crystal; space group; case; functional; volume [Å³/atom]
Co4P4Se3S; R3, No. 146; -; r2SCAN; 14.2
BaFePtP2 (barium iron platinum phosphide); F222, No. 22; -1.5% uniaxial strain along [110]; PBEsol; 18.9
PbCd2ZnSe4; Cm; +1.6% biaxial strain in the (010) plane; r2SCAN; 29.4
Y8Pd; P-62m; -0.8% biaxial strain in the (0001) plane; r2SCAN; 30.2
Ga2Al5Sb7 (gallium aluminum antimonide); R3m, No. 160; -; PET-OMat-S (machine-learned potential); 30.2
Mg2PbZnTe4 (magnesium lead zinc telluride); Cm, No. 8; -; PET-OMAD-S (machine-learned potential); 32.3
Pt5S; C2/m; -; r2SCAN; 15.7
Cd8SSe2Te5; Pmm2; -; Stillinger-Weber (force field); 31.1
Zn3SnCd6S2Te8; P1; -; PBEsol; 30.7
Ba5Mg; C2/m; -; r2SCAN; 57.9
Pb3Sn2CdTe6 (lead tin cadmium telluride); C2/m, No. 12; at 0.5 GPa; MACE-MPA-0 (machine-learned potential); 33.0
VTi2Pt2S10 (vanadium titanium platinum sulfide); P-3m1, No. 164; -; rev-vdW-DF2; 18.7
Sc5GaTe4 (scandium gallium telluride); I4/m, No. 87; at 0.5 GPa; r2SCAN; 24.7
stannite Cu2CdGeSe4; -; -4.5% biaxial strain in the (100) plane; PBEsol; 21.9
ZrTi5Ga2O2 (zirconium titanium gallium oxide); Amm2, No. 38; -; HSE06; 13.9
Rb2NiF5; P4/mmm; spins ferromagnetic; r2SCAN; 17.9